Calculated properties

compound; system; method; remark; initial-state chemical shift of the O 1s binding energy from its mean in the defect-free film [eV]
a-InGaZnO4 (cooling rate 3 K/ps); O atom (neighbours Ga at 1.80 Å (which has 4 O), Zn at 1.94 Å (4 O), Zn at 1.95 Å (4 O)), defect-free, melt-quenched sample 1; r2SCAN; "not checked against measurements; a learned potential made the glass"; -0.43